DFT results

The reaction [C2H3O2]* + HfCp2Cl2 → Cl* + [C2H3O2]Hf(C5H5)2Cl (HfCp2Cl2 = dichlorobis(cyclopentadienyl)hafnium) at a full inhibitor layer of acetic acid (bound by AcOH + OH* → C2H3O2* + H2O; 3.4 per nm²), less one molecule per cell, on amorphous SiO2 with 4.1 OH per 100 Å² of surface (1.45 nm² cell, gas at 10 Pa) was studied in transition-state theory on ωB97M-V//r2SCAN+rVV10 (remark: not checked against measurements; one patch of a glass that a learned potential made; the slab has a lower form; with estimated vibrations), where its lg(r_net / s⁻¹) per site, competing pathways excluded, T = 150 °C equals -18.0, its lg(r_net / s⁻¹) per site, competing pathways excluded, T = 250 °C equals -15.1 and its lg(r_net / s⁻¹) per site, competing pathways excluded, T = 350 °C equals -13.0.